First-principles data

We ran rev-vdW-DF2 on Ru(acac)2(CO)2 adsorbed on Ru(0001) precovered with 7.5 O per nm² (1.59 nm² cell, acac: acetylacetonate) and found that its longest C–O bond in the adsorbed species is 1.35 angstrom, its length of the C–H bond in the adsorbed state is 1.15 angstrom and its longest Ru–C bond in the adsorbed species is 2.06 angstrom.